Computed values

Within PW91, orthorhombic platinum monosilicide [Pnma] (biaxial ε∥ = -2.25%, (010) plane) is found to have a density of states within about 0.2 eV of the Fermi level of 0.223 states/eV per atom.